According to hybrid DFT (HSE06), CsHClF (Ima2) has a calculated lowest direct bandgap of 6.633 eV.
At the DFT (PBE) level, a (001)-oriented Ru2Y5 surface (C2/c) (7.1 Å film) shows a work function of 2.57 eV.
According to DFT (PBE), PtHfSi2 (Pmc21) has a DOS near EF (about ±0.2 eV) of 0.469 states/eV per atom.
At the revPBE level, Mn3Ir (P63/mmc) shows a calculated band gap of 0.00 eV. As measured, Mn3Ir (L12 (AuCu3 type), Pm-3m) has a band gap of 0 eV (metallic, no gap).
At the WC level, InY2N3 (Pmmm) shows a calculated band gap of 0.50 eV.
At the optB86b-vdW level, Mo2WReP4I4 (Pm) shows an E_f of -0.07 eV/atom.
According to DFT (PBEsol), CdYRbAs2 (Cmc21) has an E_f of -0.69 eV/atom.
According to DFT (PBEsol), a (110)-oriented InNi2Nb surface (P4/mmm) (4.4 Å film) (remark: doubtful) has a DOS near EF (about ±0.2 eV) of 0.443 states/eV per atom.
At the AM05 level, InSi19C20 (R3m) (remark: doubtful: the moment doesn't fit the electron count, so bands are partly filled on this k-mesh) shows a highest spin magnetic moment among all atomic sites of 0.085 μB.
At the rVV10 level, an atomically thin sheet of PtSnSe4 (P2/m) (4 layers) shows a valence band maximum below the vacuum level of 5.35 eV.
At the DFT (PBE) level, a Cu atom occupying a Ni lattice site (Cu_Ni) (next to 4 Co, 4 Ni and 4 Sb) in Ni3Co3Sb2 (P4mm) (16.7% Cu) (remark: doubtful: the average over energy may be far from the value at the Fermi level itself, and can even change the other way) shows a spin polarisation near the Fermi level of -10.35 %.
At the DFT (PBE) level, a Se atom occupying a S lattice site (Se_S) in BiAgS (Pnma) (1 in 8) shows a length of lattice vector a of 12.53 Å, a unit-cell parameter b of 4.413 Å, a c of 6.420 Å, a mean dopant–neighbour distance over the 4 closest atoms of 2.671 Å and a volume change per atom of 1.083 %.
At the DFT (PBEsol) level, the (100) surface of AgAuSn (I4mm) (9.2 Å film) shows a mean NN distance of 2.802 Å, a slab thickness between the outermost nuclei of 7.243 Å and a minimum atomic pair distance r_min of 2.754 Å.
At the DFT (PBEsol) level, N substituting for C in a sheet of C (1 in 32) (remark: doubtful) shows a work function of 3.47 eV.
According to DFT (PBE), Sn2CuAu (P-3m1) has a volume per atom of 21.5 Å3/atom.
According to DFT-LDA, a Zn atom occupying a Sb lattice site (Zn_Sb) (next to 6 Se) in GeSb2Se2Te2 (R3m) (1 in 8) (remark: doubtful: it includes the strain energy of another functional's geometry) has a substitution energy of 0.08 eV.